Simulation summary

## clean tungsten (110) surface, (cyclopentadienyl)tris(dimethylamido)zirconium adsorbed on a full inhibitor layer of (dimethylamino)trimethylsilane (bound by SiMe3(NMe2) → SiC5H14N* + ½ H2; 2.0 per nm²), lateral cell area: 1.48 nm²
r²SCAN+rVV10 results
nearest-neighbor distance from the molecule's Zr to inhibitor H: 3.30 Å
precursor Zr height above the top non-hydrogen atom of the undisturbed layer: 2.4 Å
Bader charge of the adsorbate: 0.01 e